{"compound": "NbAs(101) on CdTe(110)", "method": "r2SCAN+rVV10 with HSE06 band edges", "remark": "this method failed a lab check: a barrier's change between two metals on one substrate", "ΦBn [eV]": -0.128, "ΦBp [eV]": 1.42}
{"compound": "bilayer with MoSeTe on top of Mo₀.₅W₀.₅Te₂", "method": "r2SCAN+rVV10 with HSE06 band edges", "remark": "this method failed a lab check: barrier for holes", "valence band offset (bottom layer relative to the top layer) [eV]": 0.101}
{"compound": "Mg₃Nb₆O₁₁(0001) grown on hexagonal MoTe₂(0001)", "method": "r2SCAN+rVV10", "work of separation W_sep [J/m^2]": 0.655, "shortest nearest-neighbor distance across the interface [Å]": 2.89, "interface dipole [eV]": -0.779}
{"compound": "Sr₀.₅Ca₀.₅TiO₃/Ba₀.₅Pb₀.₅Zr₀.₂₅Ti₀.₇₅O₃ heterojunction, strained to GdScO₃ (001)", "method": "a dielectric-dependent hybrid with spin–orbit coupling", "valence band offset (first layer relative to the second layer) [eV]": -0.635, "theoretical band gap Eg of the first layer [eV]": 3.61, "theoretical band gap Eg of the second layer [eV]": 2.67}
{"compound": "bilayer with ZrSeS on top of Mo₀.₇₅W₀.₂₅Se₂", "method": "r2SCAN+rVV10 with HSE06 band edges", "conduction band offset (top layer relative to the bottom layer) [eV]": -1.06}
{"compound": "HfRu(100) grown on AgCu₂PS₄(110)", "method": "r2SCAN+rVV10", "remark": "this method failed a lab check: work of separation", "work of separation W_sep [J/m^2]": 3.02}
{"compound": "HfY₄N₅", "space_group": "I4, No. 79", "method": "r²SCAN", "net spin moment [Bohr magnetons per atom]": 0.00}
{"compound": "MnTe(0001) grown on ZnSe(111)B, lattice match 2", "method": "r2SCAN+rVV10", "work of separation W_sep [J/m^2]": 0.311, "shortest nearest-neighbor distance across the interface [Å]": 2.64, "interface dipole [eV]": -0.954}
{"compound": "Sc₃Si₅/BeTe(110) interface", "method": "r²SCAN", "interfacial energy γ [J/m^2]": 0.259}
{"compound": "I4/mmm La2BiO2(101) on P21/c As2Se3(010)", "method": "r2SCAN+rVV10", "shortest nearest-neighbor distance across the interface [Å]": 2.80, "interface dipole [eV]": -3.00}
{"compound": "Fm-3m Cu(111) on P41212 TeO2(100)", "method": "r2SCAN+rVV10", "remark": "this method failed a lab check: work of separation", "work of separation W_sep [J/m^2]": 0.606}
{"compound": "La₂O₂S(011̄1) grown on KCl(100)", "method": "r2SCAN+rVV10 with HSE06 band edges", "valence band offset (film relative to the substrate) [eV]": 1.95, "conduction band offset (film relative to the substrate) [eV]": -0.561}
{"compound": "GaAsP (P content 87.5%)/GaAsP (P content 68.75%) heterojunction, strained to GaAs (001)", "method": "HSE06 with spin–orbit coupling", "conduction band offset (second layer relative to the first layer) [eV]": 0.0931, "valence band offset (first layer relative to the second layer) [eV]": -0.0515, "theoretical band gap Eg of the first layer [eV]": 1.61, "theoretical band gap Eg of the second layer [eV]": 1.66}
{"compound": "Pm-3m RuAl(110) on P-6m2 WC(10-10)", "method": "r2SCAN+rVV10", "work of separation W_sep [J/m^2]": 5.23, "shortest nearest-neighbor distance across the interface [Å]": 1.93, "contact potential difference V_CPD [eV]": -0.691}
{"compound": "Hf₂Ge(112) grown on cubic ZnS(110)", "method": "r2SCAN+rVV10", "shortest nearest-neighbor distance across the interface [Å]": 2.42, "interface dipole [eV]": -1.01}
{"compound": "SrTiO₃(110) grown on KMgF₃(110), lattice match 2", "method": "r2SCAN+rVV10", "work of separation W_sep [J/m^2]": 2.21, "shortest nearest-neighbor distance across the interface [Å]": 2.01, "interface dipole [eV]": -0.0473}
{"compound": "P63mc Ru7B3(11-20) on Immm LiC(101)", "method": "r2SCAN+rVV10", "shortest nearest-neighbor distance across the interface [Å]": 1.95, "interface dipole [eV]": 1.91}
{"compound": "VTc(100) grown on Al₄CO₄(010)", "method": "r2SCAN+rVV10", "remark": "this method failed a lab check: work of separation", "work of separation W_sep [J/m^2]": 2.02}
{"compound": "ZnSe(110) grown on TlAsS₂(001)", "method": "r2SCAN+rVV10", "work of separation W_sep [J/m^2]": 0.267, "shortest nearest-neighbor distance across the interface [Å]": 2.37, "interface dipole [eV]": 0.689}
{"compound": "Lu₃Zr/ZrO₂ interface", "method": "r²SCAN", "remark": "a learned potential made the glass; this method failed a lab check: effective work function on HfO₂", "WF_eff [eV]": 3.54}
{"compound": "Fm-3m TiN(100) on Pnnm OsAs2(101)", "method": "r2SCAN+rVV10 with HSE06 band edges", "remark": "this method failed a lab check: a barrier's change between two metals on one substrate", "ΦBn [eV]": 0.108, "ΦBp [eV]": 1.15}
{"compound": "Ta₂N(0001) grown on HfMo₂(111)", "method": "r2SCAN+rVV10", "work of separation W_sep [J/m^2]": 6.67, "shortest nearest-neighbor distance across the interface [Å]": 2.73, "contact potential difference V_CPD [eV]": 0.114}
{"compound": "In0.625Ga0.375As0.375Sb0.625/In0.625Al0.3125Ga0.0625Sb on In0.375Al0.625Sb(001)", "method": "HSE06 with spin–orbit coupling", "remark": "a layer has next to no gap", "conduction band offset (second layer relative to the first layer) [eV]": 0.730, "valence band offset (first layer relative to the second layer) [eV]": -0.0203, "theoretical band gap Eg of the first layer [eV]": -0.0349, "theoretical band gap Eg of the second layer [eV]": 0.675}
{"compound": "Cr(110) bonded to ZrO₂(001) (baddeleyite type)", "method": "r2SCAN+rVV10", "remark": "this method failed a lab check: a work of adhesion's change between two substrates", "work of separation W_sep [J/m^2]": 2.18, "work of adhesion (capped at twice the metal surface energy) [J/m^2]": 2.18, "θc [degrees]": 108}